PBEsol gives Si: silicon with 2 C and 1 Ni added, and 1 Si removed, structure ec44d9 an E − E<sub>start</sub> of 0.41 eV.

PBEsol predicts that SiC: 4H-SiC with 3 C, 1 P and 1 H added, and 1 Si removed, in charge state +1, structure 4901ad has an E − E<sub>start</sub> of -0.16 eV.

PBEsol predicts that HfO2: monoclinic HfO2 with 3 C, 1 F and 1 H added, and 3 O removed, in charge state +2, structure 40fcfc has an E − E<sub>start</sub> of 0.05 eV.